Computed values

- interstitial B near the interface of amorphous SiO2 on amorphous InGaZnO4, 0.6 Å into the amorphous SiO2 from interface 2, bonded to 3 O at charge +3, bonded to 3 O at charge +1: HSE (remark: one site in one model; a metastable level; not converged with the cell's size; this method missed its lab check) E(+2/+1) − E$_V$, with E$_V$ of amorphous InGaZnO$_4$ 1.62 eV, (+2/+1) charge transition level below the CBM of amorphous InGaZnO$_4$ 1.01 eV, E(+2/+1) − E$_V$, with E$_V$ of amorphous SiO$_2$ 2.73 eV, (+2/+1) charge transition level below the CBM of amorphous SiO$_2$ 4.74 eV
- interstitial O near the interface of amorphous Al2O3 on amorphous InGaZnO4, 0.9 Å into the amorphous Al2O3 from interface 2, bonded to 2 O at charge +2, bonded to 3 Al at charge -2: HSE (remark: one site in one model; not converged with the cell's size; this method missed its lab check) E(0/-2) − E$_V$, with E$_V$ of amorphous InGaZnO$_4$ 2.21 eV, (0/-2) charge transition level below the CBM of amorphous InGaZnO$_4$ 0.42 eV, E(0/-2) − E$_V$, with E$_V$ of amorphous Al$_2$O$_3$ 2.04 eV, (0/-2) charge transition level below the CBM of amorphous Al$_2$O$_3$ 3.39 eV
- V_O with added S near the a-HfO$_2$/a-InGaZnO$_4$ interface, 5.7 Å into the amorphous HfO2 from interface 1: r²SCAN (remark: one site in one model; a metastable level in HSE06; the passivant doesn't stay bonded at the defect; includes a wider rearrangement of the stack; its depth differs with its charge; the same calculation in HSE06 missed its lab check) E(+5/+4) − E$_V$, with E$_V$ of amorphous InGaZnO$_4$ 1.44 eV